DFT results

According to PET-OMat-S (machine-learned potential), ordered InP0.5Sb0.5 (space group P-3m1, no. 164) has a volume of 25.0 Å³ per atom.
According to r²SCAN, Eu1 Ge3 Ni1 (space group I4mm, no. 107) has a volume of 18.4 Å³ per atom.